rocksalt MgSe (Fm-3m)
functional: WC
mean atomic volume: 20.3 Å³ per atom

Na2SrPbI6 (sodium strontium lead iodide) (R3)
functional: MACE-MPA-0 (machine-learned potential)
mean atomic volume: 43.3 Å³ per atom

NbZrTa2Si2 (niobium zirconium tantalum silicide) (I4mm)
functional: r2SCAN
calculated density: 9.573 g/cm3
mean nearest-neighbour distance: 2.711 Å
unit-cell edge length a: 3.799 Å
length of lattice vector c: 14.47 Å
average distance from the Nb site to its 5 nearest neighbors: 2.751 Å

Mg1 Se4 Te2 Zn5 (P3m1)
functional: PBEsol
compression modulus: 55 GPa

C1 N2 Zn1 (R-3m)
functional: PBEsol
remark: doubtful
hole effective mass (harmonic mean over directions): 0.865 m_0

intermetallic W4Mo (Fmmm)
functional: HSE06
mean atomic volume: 15.7 Å³ per atom

BaPb3Ga4O10 (P1)
functional: MS-B86bl
remark: doubtful
hole effective mass (harmonic mean over directions): 2.522 m_0

MgZn3W4O16 (magnesium zinc tungsten oxide) (P2)
functional: PBEsol
lowest q = 0 optical phonon frequency ν_opt (minus sign if imaginary): 88.59 1/cm
direction-averaged optical dielectric constant: 5.170
orientationally averaged refractive index in the long-wavelength limit: 2.274

O8 Pb1 S2 Sr1 (P-3m1)
functional: PBEsol
compression modulus: 57 GPa

Y4GaAs5 (Imm2)
functional: LAK
remark: doubtful: it includes the strain energy of another functional's geometry
E_f: -0.98 eV atom⁻¹

Cd3 Mg1 S3 Se1 (R3m)
functional: HSE06
calculated direct gap Eg,dir: 2.459 eV

Sr2SnS3 (strontium tin sulfide) (C2/c)
functional: rev-vdW-DF2
remark: doubtful
hole effective mass (harmonic mean over directions): 0.568 m_0